Calculated properties

Q: What does HSE06 give for an Al_Hf-F_O pair in ordered Hf0.5Zr0.5O2 (space group Pc) (polar orthorhombic phase, Hf and Zr in alternate (001) planes, charge -1, spin 1/2, on the O site with 2 Hf and 1 Zr at a mean 2.11 Å, about C1 symmetry, nucleus: Zr with 6 O at 2.05 to 2.25 Å and 1 F at 2.56 Å, with the most spin)?
A: The net spin on the atom (in its Voronoi cell) is 0.496 electrons, the net s spin on the atom (in its PAW sphere) is 0.047 electrons, the net p spin on the atom (in its PAW sphere) is 0.001 electrons, the net d spin on the atom (in its PAW sphere) is 0.358 electrons and the net f spin on the atom (in its PAW sphere) is 0.001 electrons.

Task: estimate the detailed balance with unit sticking on rev-vdW-DF2 result for SiCl3I* on NiSi(010) (Ni/Si termination, cell with b < a < c) (remark: this method missed its lab check on binding energies).
Answer: log10 of the desorption rate constant in s⁻¹ (200 °C) 10.6, log10 of the desorption rate constant in s⁻¹ (300 °C) 11.6 and log10 of the desorption rate constant in s⁻¹ (400 °C) 12.2